Calculated properties

* isolated system of one neutral vanadium atom and one neutral thallium atom, lowest state found, E(AB) − E(A) − E(B): scalar-relativistic ωB97M-V (remark: not checked against measurements; lacks spin-orbit coupling, which matters here) interatomic potential energy U(r) at r = 1.6 Å 16.79 eV, interatomic potential energy U(r) at r = 1.8 Å 7.246 eV, interatomic potential energy U(r) at r = 2 Å 2.655 eV, interatomic potential energy U(r) at r = 2.2 Å 0.564 eV, interatomic potential energy U(r) at r = 2.4 Å -0.577 eV
* NH2/NH-terminated a-Si3N4 (4.3 NH2 nm⁻², 4.3 NH nm⁻²), C atom (in C6MoO6; bonded to O and Mo, and to N of the surface) of reacted Mo(CO)6 (turned into C6H2MoNO6 (with NH2 from the slab, on Si)), coverage 0.86 × 10¹⁴ cm⁻²: r2SCAN ΔSCF on r2SCAN+rVV10 geometries (remark: not checked against measurements; one small patch, and a learned potential made the glass; the surface is metastable, as it has a lower form; other products may be lower) initial-state part of the C 1s shift (relative to C bonded to O and Mo in gaseous hexacarbonylmolybdenum) -1.02 eV
* Cl2 on free-standing monolayer MoS2 with 1/16 of the top-layer S atoms removed, coverage 0.72 × 10¹⁴ cm⁻², molecular state: ωB97M-V//r2SCAN+rVV10 (remark: not checked against measurements; at best metastable, as a reacted form is lower in r2SCAN+rVV10) electronic adsorption energy ΔE_ads, exothermic negative -0.16 eV
* hexagonal ZrOs2 (No. 194), r2SCAN-optimized geometry: r2SCAN+SOC ballistic conductance per unit area across the (0001) plane 0.458 ×10¹⁵ S/m², ballistic conductance per unit area across the (10-10) plane 0.299 ×10¹⁵ S/m², ballistic conductance per unit area across the (11-20) plane 0.302 ×10¹⁵ S/m², ballistic conductance per unit area across the (10-11) plane 0.367 ×10¹⁵ S/m²
* amorphous InGaZnO4 of low density (5.24 g/cm³), O atom (bonded to 1 Ga and 3 Zn at 1.90 to 2.04 Å), defect-free, quenched sample 7: HSE06 on r2SCAN geometries (remark: such values missed their lab check; a learned potential made the glass) C_Q (e²qQ/h) of ¹⁷O -1.45 MHz
* a-InGaZnO (In:Ga:Zn = 2:1:1), Ga atom (bonded to 4 O; 2.78 Å from the defect) at an O vacancy holding one H (charge +1; as H on metal; the missing O was bonded to 2 In and 1 Ga; nearest metals In at 2.1 Å, In at 2.1 Å, Ga at 2.8 Å, Zn at 3.7 Å and Ga at 3.9 Å): LAK on r2SCAN geometries (remark: such values missed their lab check; a learned potential made the glass; includes a lasting rearrangement of the glass) ⁷¹Ga C_Q -13.5 MHz
* a-InGaZnO (In:Ga:Zn = 5:1:3), O atom (neighbours Ga at 1.87 Å (which has 4 O), Zn at 1.98 Å (4 O), In at 2.14 Å (5 O), Zn at 2.31 Å (4 O)), quenched sample no. 4, free of defects, convolved with a 1 eV broadening function, energies calibrated on the observed peak of ZnO: r2SCAN with half a core hole (remark: not checked against measurements; a learned potential made the glass) oxygen K-edge photoabsorption cross section at peak 1 of 2 1.39 Mb, O K-edge XANES peak height (absolute cross section, 2nd of 2 peaks) 0.52 Mb
* near-interface regular Al–O bond, a-Al2O3 on a-In3GaZn2O8, 2.8 Å into the amorphous Al2O3 from interface 2, total charge 0, reaction: Al-O + H2 → Al-H + H-O: hybrid DFT (HSE06) (remark: one path at one site in one model; the products have a lower arrangement; not checked against measurements) E_FS relative to neutral site + H2(g) 1.88 eV
* gas-phase reaction Ta((CH3)3CN)(N(CH3)2)3 → TaH((CH3)3CN)(N(CH3)2)2 + CH3NCH2: RPBE//PBE0-D3(BJ) (remark: the same calculation in ωB97M-V missed its lab check on main-group barriers) enthalpy barrier at 298 K for one step 186.9 kJ/mol
* pristine (100) surface of TiN, reaction MoCl5 → MoCl4* + Cl* at a full inhibitor layer of aniline (bound by aniline → C6H6N* + ½ H2; 4.5 per nm²), less one molecule per cell,, 1.78 nm² of surface per supercell: r2SCAN+rVV10 (remark: not checked against measurements) ΔE, separated reactants → adsorbed products -4.42 eV
* 4H-SiC, titanium at the silicon position neighboring a missing carbon atom (TiSi–VC), 4H polytype, charge -1, spin 1/2, on the hexagonal site of C and the quasi-cubic site of Si, about Cs symmetry, nucleus: Si with 3 C at 1.89 to 1.92 Å, 2.75 Å from the atom with the most spin, mean of 2 alike: r2SCAN on HSE06 geometries spin density integrated over the atom's Voronoi cell 0.162 electrons
* H-capped silicon (100)-(2×1) surface, one H on each atom of the dimers, reaction [C4H9O3P]H* + Hf(NMe2)4 → [C4H9O3P]Hf(NMe2)3* + HNMe2 (Hf(NMe2)4 = tetrakis(dimethylamido)hafnium) at a full inhibitor layer of butylphosphonic acid (bound by BuPO3H2 + H* → PC4H10O3* + H2; 5.1 per nm²), less one molecule per cell,, 10 Pa gas pressure, 1.18 nm² cell: transition-state theory on rev-vdW-DF2//r2SCAN+rVV10 (remark: not checked against measurements; with estimated vibrations) log10(net TOF / s⁻¹) at 150 °C, without competing reactions -17.7, log10(net TOF / s⁻¹) at 250 °C, without competing reactions -15.5, log10(net TOF / s⁻¹) at 350 °C, without competing reactions -14.0
* hexagonal TaN (No. 187), freestanding 1.14-nm-diameter nanowire oriented along the [2-1-10] direction, wire stoichiometry Ta14N14, 28 atoms in the 1D unit cell: RPBE on rescaled r2SCAN geometries (remark: not checked against measurements) excess energy with respect to bulk at 0 K 0.681 eV atom⁻¹, excess energy per unit nominal surface area at 0 K 2.84 J m-2
* gas-phase ion-pair formation e⁻ + ZnCl(iPr-amd) → Zn(iPr-amd)⁺ + Cl⁻ + e⁻, iPr-amd: N,N'-diisopropylacetamidinato: PBE0-D3(BJ)//ωB97X-D3(BJ) (remark: not checked against measurements) thermochemical threshold E_th(0 K) 7.50 eV
* bare Mo(110), reaction [C4H9S]* + AlEt3 → Et* + [C4H9S]AlEt2 (AlEt3 = triethylaluminium) at a full inhibitor layer of butanethiol (bound by BuSH → C4H9S* + ½ H2; 5.9 per nm²), less one molecule per cell,, 1.54 nm² cell: r2SCAN+rVV10 (remark: not checked against measurements; a higher saddle may lie on the way; from a constrained structure, not a true saddle; the top may be a constrained point on the way into the layer) energy of the transition state with respect to the separated reactants 1.51 eV
* isolated system of one neutral argon atom and one neutral krypton atom, lowest-energy spin-unrestricted solution found: scalar-relativistic Hartree-Fock (remark: unlike r2SCAN's) N↑ − N↓ at 1.4 Å separation 0.00, N↑ − N↓ at 1.5 Å separation 2
* gas-phase dissociative electron attachment e⁻ + MoEtCl3 → MoCl3⁻ + C2H5: PBE0-D3(BJ)//ωB97X-D3(BJ) (remark: not checked against measurements) thermochemical threshold E_th(0 K) -0.23 eV
* IrF2(a) + H(a) → IrF(a) + HF(a) step at the silicon-terminated (011) plane of IrSi (indexed with b < a < c): RPBE//rev-vdW-DF2 (remark: an earlier saddle may be higher) activation energy relative to the separately adsorbed reactants 0.19 eV
* gas-phase dissociative electron attachment e⁻ + SiH2(NEt2) → SiH2⁻ + NEt2: B2GP-PLYP-D3(BJ)//ωB97X-D3(BJ) (remark: not checked against measurements) thermochemical threshold E_th(0 K) 1.99 eV
* amorphous indium-zinc oxide (1:3 In:Zn), O atom (neighbours Zn at 1.90 Å (which has 4 O), Zn at 1.93 Å (4 O), In at 2.08 Å (5 O); 2.77 Å from the defect) at an O vacancy holding two H (charge 0; as two H on metals; the missing O was bonded to 1 In and 3 Zn; nearest metals Zn at 1.9 Å, Zn at 2.1 Å, Zn at 2.2 Å, In at 2.3 Å and Zn at 3.0 Å): DFT (r2SCAN) (remark: such values missed their lab check; a learned potential made the glass) C_Q (e²qQ/h) of ¹⁷O 5.01 MHz, η (EFG) 0.54
* α-quartz SiO2 (P3221), Zr on Si's site: r2SCAN with HSE06 band edges (remark: a further charge may be stable; the carriers may be the host's own) lowest stable defect charge state -2 e
* gas-phase dissociative electron attachment e⁻ + Mo(allyl)(CO) → Mo(CO) + allyl⁻: r2SCAN-D4//ωB97X-D3(BJ) (remark: not checked against measurements; a ground state's spin is unsure) thermochemical threshold E_th(0 K) 2.45 eV
* the reaction SiIN(C(CH3)(NCH(CH3)2))(CH(CH3)2)* → SiN(C(CH3)(NCH(CH3)2))(CH(CH3)2)* + I* on Ni/Si-terminated NiSi(111): RPBE//rev-vdW-DF2 (remark: the surface itself rearranges; the saddle has no imaginary mode on a rigid slab; the top lies below the separated reactants or products) forward activation barrier from the adsorbed reactant -0.26 eV
* antiferrodistortive SrTiO3, missing strontium atom (VSr), charge -1, spin 1/2, about C1 symmetry, nucleus: Ti with 6 O at 1.85 to 2.08 Å, 2.08 Å from the atom with the most spin, mean of 2 alike: hybrid DFT (HSE06) (remark: this charge is never the stable one; some of the distortion may be the host's own) ⁴⁷Ti Fermi contact term a_iso 3.23 MHz, titanium-47 axial hyperfine parameter b, defined by A∥ = a + 2b -0.15 MHz, e²qQ/h of ⁴⁷Ti 10.0 MHz, quadrupole asymmetry parameter 0.25, spin density integrated over the atom's Voronoi cell -0.023 electrons, net s-electron spin within the atom's projector augmented-wave sphere -0.001 electrons